Calculated properties

At the r²SCAN level, Ni8SiP2 (P-3) shows a shear modulus of 66 GPa and a Young's modulus of 181 GPa. At the r2SCAN+rVV10 level, P4_2/nmc zinc phosphide (100) on I-42d copper indium sulfide (110) shows a work of separation of 1.47 J/m², a shortest distance across of 2.27 Å and an interface dipole of -0.124 eV. According to HSE06 with r2SCAN's spin-orbit shift, the magnesium iodide/zirconium trisulfide vdW heterojunction has a calculated lower sheet's gap of 2.01 eV and a calculated upper sheet's gap of 4.25 eV. At the r2SCAN+rVV10 level, Fm-3m barium oxide (100) on I4/mmm neodymium oxytelluride (101), lattice match 2 shows a work of separation of 1.13 J/m², a shortest distance across of 2.31 Å and an interface dipole of -0.494 eV. At the r2SCAN+rVV10 level, P6_3/mmc silver cobalt oxide (10-10) on F-43m VFeSb(110) shows a work of separation of 1.92 J/m², a shortest distance across of 1.75 Å and an interface dipole of 0.885 eV. According to r2SCAN+rVV10 with HSE06 band edges, the Pnma molybdenum trioxide (100)/Fm-3m strontium fluoride (111) interface has a valence offset (film less substrate) of -0.0941 eV and a conduction offset (film less substrate) of -5.96 eV. At the r2SCAN+rVV10 level, P6_3/mmc PtSb(10-11) on Pnnm calcium chloride (100) (remark: this method failed a lab check: work of separation) shows a work of separation of 0.462 J/m². At the r2SCAN+rVV10 level, R-3m RbSmSe2(0001) on F-43m indium phosphide (111)B shows an interface dipole of -3.74 eV. At the r2SCAN+rVV10 level, R-3m yttrium oxyfluoride (0001) on R-3 antimony triiodide (0001) shows a work of separation of 0.228 J/m², a shortest distance across of 3.17 Å and an interface dipole of 0.0158 eV. At the r2SCAN+rVV10 level, P6_3/m Nb3S4(10-10) on Fd-3m YPt2(110) shows a work of separation of 1.90 J/m², a shortest distance across of 2.40 Å and a contact potential of -0.513 eV. At the r2SCAN+rVV10 with HSE06 band edges level, Pd(001) on MgO(001) (rock salt structure) shows an electron barrier of 3.96 eV. According to r2SCAN+rVV10 with HSE06 band edges, Pa-3 MgTe2(100) on Fm-3m KBr(100) has a valence offset (film less substrate) of 1.48 eV and a conduction offset (film less substrate) of -2.30 eV.